Simulation summary

compound; symmetry; system; functional; result
NaNiCr(PO4)2; Cm, monoclinic; temperature: 300; Boltzmann equation in r2SCAN+U; "mean width of the phonons, as a share of their frequency, at 300 K by the Boltzmann equation in r2SCAN+U 2.38 %; share of the lattice thermal conductivity that is tunnelling between modes at 300 K by the Boltzmann equation in r2SCAN+U 8.91 %"
ZnNiO2; P4/mmm, tetragonal; temperature: 300, grain: 20; Boltzmann equation in r2SCAN+U; "mean width of the phonons, as a share of their frequency, at 300 K by the Boltzmann equation in r2SCAN+U 3.20 %; share of the lattice thermal conductivity that is tunnelling between modes at 300 K by the Boltzmann equation in r2SCAN+U 1.83 %"
tenorite (CuO); -; temperature: 300, grain: 50; Boltzmann equation in r2SCAN+U; "mean width of the phonons, as a share of their frequency, at 300 K by the Boltzmann equation in r2SCAN+U 0.77 %; share of the lattice thermal conductivity that is tunnelling between modes at 300 K by the Boltzmann equation in r2SCAN+U 0.38 %"
FeF4; C2/c, monoclinic; temperature: 300; Boltzmann equation in r2SCAN+U; "mean width of the phonons, as a share of their frequency, at 300 K by the Boltzmann equation in r2SCAN+U 4.94 %; share of the lattice thermal conductivity that is tunnelling between modes at 300 K by the Boltzmann equation in r2SCAN+U 33.05 %"
Fe3OF5; Cmmm, orthorhombic; temperature: 300, grain: 50; Boltzmann equation in r2SCAN+U; "mean width of the phonons, as a share of their frequency, at 300 K by the Boltzmann equation in r2SCAN+U 2.56 %; share of the lattice thermal conductivity that is tunnelling between modes at 300 K by the Boltzmann equation in r2SCAN+U 10.99 %"
Mg2VO3; Immm, orthorhombic; temperature: 300, grain: 20; Boltzmann equation in r2SCAN+U; "mean width of the phonons, as a share of their frequency, at 300 K by the Boltzmann equation in r2SCAN+U 0.64 %; share of the lattice thermal conductivity that is tunnelling between modes at 300 K by the Boltzmann equation in r2SCAN+U 0.78 %"
MnAlAsO6; P312; temperature: 300; Boltzmann equation in r2SCAN+U; "mean width of the phonons, as a share of their frequency, at 300 K by the Boltzmann equation in r2SCAN+U 0.85 %; share of the lattice thermal conductivity that is tunnelling between modes at 300 K by the Boltzmann equation in r2SCAN+U 1.26 %"
calcite-type VBO3; R-3c, rhombohedral; temperature: 300, grain: 50; Boltzmann equation in r2SCAN+U; "mean width of the phonons, as a share of their frequency, at 300 K by the Boltzmann equation in r2SCAN+U 0.57 %; share of the lattice thermal conductivity that is tunnelling between modes at 300 K by the Boltzmann equation in r2SCAN+U 0.90 %"
NiCr2O7; P21, monoclinic; temperature: 300; Boltzmann equation in r2SCAN+U; "mean width of the phonons, as a share of their frequency, at 300 K by the Boltzmann equation in r2SCAN+U 3.19 %; share of the lattice thermal conductivity that is tunnelling between modes at 300 K by the Boltzmann equation in r2SCAN+U 19.61 %"
Mg17CoO18; P-3m1; temperature: 300; Boltzmann equation in r2SCAN+U; mean width of the phonons, as a share of their frequency, at 300 K by the Boltzmann equation in r2SCAN+U 0.78 %
TlCuO; I-4m2, tetragonal; temperature: 300; Boltzmann equation in r2SCAN+U; mean width of the phonons, as a share of their frequency, at 300 K by the Boltzmann equation in r2SCAN+U 8.78 %
Tl5V3O12; C2/c, monoclinic; -; Boltzmann equation in r2SCAN+U; mean width of the phonons, as a share of their frequency, at 300 K by the Boltzmann equation in r2SCAN+U 16.4 %
CuHg3O4; C2/c, monoclinic; temperature: 300; Boltzmann equation in r2SCAN+U; "mean width of the phonons, as a share of their frequency, at 300 K by the Boltzmann equation in r2SCAN+U 3.20 %; share of the lattice thermal conductivity that is tunnelling between modes at 300 K by the Boltzmann equation in r2SCAN+U 14.00 %"
Mg4NiO5; R-3m, rhombohedral; temperature: 300; Boltzmann equation in r2SCAN+U; "mean width of the phonons, as a share of their frequency, at 300 K by the Boltzmann equation in r2SCAN+U 1.07 %; share of the lattice thermal conductivity that is tunnelling between modes at 300 K by the Boltzmann equation in r2SCAN+U 7.36 %"
AlTiCl6; P-31m, trigonal; temperature: 300, grain: 20; Boltzmann equation in r2SCAN+U+rVV10; "mean width of the phonons, as a share of their frequency, at 300 K by the Boltzmann equation in r2SCAN+U 5.08 %; share of the lattice thermal conductivity that is tunnelling between modes at 300 K by the Boltzmann equation in r2SCAN+U 3.89 %"
CuPd3O4; Pmna, orthorhombic; temperature: 300; Boltzmann equation in r2SCAN+U; "mean width of the phonons, as a share of their frequency, at 300 K by the Boltzmann equation in r2SCAN+U 0.43 %; share of the lattice thermal conductivity that is tunnelling between modes at 300 K by the Boltzmann equation in r2SCAN+U 0.60 %"
TaV3O6; R3, rhombohedral; temperature: 300; Boltzmann equation in r2SCAN+U; "mean width of the phonons, as a share of their frequency, at 300 K by the Boltzmann equation in r2SCAN+U 1.13 %; share of the lattice thermal conductivity that is tunnelling between modes at 300 K by the Boltzmann equation in r2SCAN+U 1.46 %"
Cu6SnO8; Fm-3m; temperature: 300, grain: 50; Boltzmann equation in r2SCAN+U; "mean width of the phonons, as a share of their frequency, at 300 K by the Boltzmann equation in r2SCAN+U 1.28 %; share of the lattice thermal conductivity that is tunnelling between modes at 300 K by the Boltzmann equation in r2SCAN+U 2.50 %"
Cs3NiO2(O2); P-1, triclinic; temperature: 300; Boltzmann equation in r2SCAN+U; "mean width of the phonons, as a share of their frequency, at 300 K by the Boltzmann equation in r2SCAN+U 6.28 %; share of the lattice thermal conductivity that is tunnelling between modes at 300 K by the Boltzmann equation in r2SCAN+U 12.91 %"
K4Cu3O2(BO3); Pmmn, orthorhombic; temperature: 300; Boltzmann equation in r2SCAN+U; mean width of the phonons, as a share of their frequency, at 300 K by the Boltzmann equation in r2SCAN+U 8.33 %
MgNiO2; R-3m, rhombohedral; temperature: 300, grain: 20; Boltzmann equation in r2SCAN+U; "mean width of the phonons, as a share of their frequency, at 300 K by the Boltzmann equation in r2SCAN+U 1.07 %; share of the lattice thermal conductivity that is tunnelling between modes at 300 K by the Boltzmann equation in r2SCAN+U 0.99 %"
MnAl2O4 spinel; Fd-3m; temperature: 300, grain: 20; Boltzmann equation in r2SCAN+U; "mean width of the phonons, as a share of their frequency, at 300 K by the Boltzmann equation in r2SCAN+U 1.09 %; share of the lattice thermal conductivity that is tunnelling between modes at 300 K by the Boltzmann equation in r2SCAN+U 3.64 %"
NiB4O7; Cmcm, orthorhombic; temperature: 300; Boltzmann equation in r2SCAN+U; "mean width of the phonons, as a share of their frequency, at 300 K by the Boltzmann equation in r2SCAN+U 0.58 %; share of the lattice thermal conductivity that is tunnelling between modes at 300 K by the Boltzmann equation in r2SCAN+U 1.51 %"
LiMoO2; R-3m, rhombohedral; temperature: 300; Boltzmann equation in r2SCAN+U; "mean width of the phonons, as a share of their frequency, at 300 K by the Boltzmann equation in r2SCAN+U 3.65 %; share of the lattice thermal conductivity that is tunnelling between modes at 300 K by the Boltzmann equation in r2SCAN+U 4.45 %"